Computed values

Task: estimate the r²SCAN result for an O atom (bonded to 2 In and 1 Zn; 3.32 Å from the defect) at interstitial H (charge +1; as a hydroxyl; nearest metals Zn at 2.3 Å, In at 2.5 Å, Zn at 2.8 Å, In at 2.9 Å and Zn at 3.1 Å) in amorphous InGaZnO4 (cooled at 270 K/ps) (remark: such values missed their lab check; a learned potential made the glass).
Answer: quadrupole coupling C_Q of ¹⁷O 5.05 MHz and field-gradient asymmetry η 0.05